{"formula": "TlVI4", "sg": "P-1, no. 2", "xc": "r2SCAN+U+rVV10", "net magnetization [μ_B/atom]": 0.33}
{"formula": "BaPdNp2S4", "sg": "Cmcm, no. 63", "xc": "DFT (r2SCAN)", "net magnetization [μ_B/atom]": 0.00}